According to PBEsol ΔSCF on r²SCAN+rVV10 geometries, a surface O atom (bonded to H and 2 Al, and to Zn of the adsorbate; 0.1 Å above the adsorbate-free surface's top heavy atom) beside the adsorbed product of the step O-H* + O-ZnEt* → (O)2Zn* + C2H6 (earlier: ZnEt2 binds at O-H and loses Et as C2H6) on (0001)-oriented α-Al$_{2}$O$_{3}$ with its surface hydroxylated to 15.3 bridging OH per nm² (adsorbate coverage of 0.73 per nm²) (remark: its lab check passed, but had no case like this; the product may have lower forms) has an E$_{B}$(O 1s) (adsorbate-free surface E$_{vac}$ = 0, calibrated to one experimental line) of 536.98 eV and an oxygen 1s core-electron binding energy shift (ΔCEBE) from the same level in the substrate of 2.64 eV.

At the r²SCAN ΔSCF on r²SCAN+rVV10 geometries level, an O atom (bonded to H, and to Si of the surface; donating an H bond to O) of intact adsorbed OH on amorphous SiO2 with 4.1 OH per nm² (coverage 0.69 per nm²) (remark: its lab check passed, but had no case like this; one small patch, and a learned potential made the glass; the surface is metastable, as it has a lower form; a bond of the surface opens) shows an E$_{B}$(O 1s) (adsorbate-free surface E$_{vac}$ = 0, calibrated to one experimental line) of 537.80 eV, an oxygen 1s core-electron binding energy shift (ΔCEBE) from the same level in the substrate of -0.41 eV, an initial-state part of BE(O 1s) − BE(substrate O 1s) of -1.04 eV and a final-state term of ΔE$_{B}$(O 1s) relative to the substrate peak of 0.63 eV.

According to PBEsol ΔSCF on r²SCAN+rVV10 geometries, a surface O atom (bonded to 2 H and Hf; donating an H bond to O; 1.1 Å below the adsorbate-free surface's top heavy atom) beside reacted SiH3Cl (split into SiH3 (on O) and Cl (on Hf)) on amorphous HfO2 with 6.7 OH per nm² (coverage 0.84 per nm²) (remark: its lab check passed, but had no case like this; one small patch, and a learned potential made the glass; other products may be lower) has an E$_{B}$(O 1s) (adsorbate-free surface E$_{vac}$ = 0, calibrated to one experimental line) of 537.80 eV and an oxygen 1s core-electron binding energy shift (ΔCEBE) from the same level in the substrate of 3.29 eV.